Calculated properties

compound  symmetry  functional  calculated bandgap energy [eV]
Sc$_{2}$GeO$_{5}$  I4$_{1}$/amd  DFT-HSE06  4.49